First-principles data

Crystal & Symmetry & Method & Result \\
\hline
Gd3Mg3TlIn2 & P-62m & r²SCAN & average volume per atom 25.9 A^3/atom \\
tetragonal Pd$_{2}$NbIn & P4/mmm, tetragonal & r²SCAN & elastic constant C$_{11}$ 227 GPa; elastic constant C$_{12}$ 123 GPa; elastic constant C$_{13}$ 142 GPa; elastic constant C$_{33}$ 213 GPa; elastic constant C$_{44}$ 85.4 GPa; elastic constant C$_{66}$ 46.6 GPa \\
La6SbS5 & C2/m & r2SCAN+rVV10 & computed electronic band gap E$_{g}$ with SOC included 0.00 eV \\
monoclinic CrV$_{5}$O$_{12}$ & C2, monoclinic & r2SCAN+U & nearest-neighbour V–O distance 1.68 Å; nearest-neighbour Cr–O distance 1.97 Å \\